Calculated properties

1. Pm-3m PrCd(100)/Fm-3m CdO(100) interface: r2SCAN+rVV10 shortest distance across 2.30 Å, interface dipole -0.34 eV
2. 6H-SiC(0001) with a ScAs overlayer: DFT (r2SCAN) interface energy 2.12 J/m²
3. P4/mbm Nb3B2(111)/I4/mmm Pt2Si(101) interface: r2SCAN+rVV10 work of separation 3.86 J/m², shortest distance across 2.09 Å, contact potential -0.96 eV
4. ZnO(0001) with a ScH2 overlayer: DFT (r2SCAN) interface energy -4.52 J/m²
5. c-BN(001) with a PdSi overlayer: r2SCAN with HSE06 band edges (remark: this method failed its lab check) electron barrier 2.42 eV, hole barrier 3.36 eV
6. epitaxial CaF2/Si(111) interface: r2SCAN+rVV10 (remark: an idealized interface; not checked against measurements) inverse interface capacitance with relaxed ions 5.8 m²/F, added equivalent oxide thickness with relaxed ions 2.0 Å
7. α-Ga2O3(0001) with a PdSb2 overlayer: r2SCAN with HSE06 band edges (remark: this method failed its lab check) electron barrier 1.90 eV, hole barrier 2.72 eV
8. c-BN(001) with a V3Pt overlayer: DFT (r2SCAN) interface energy 3.29 J/m²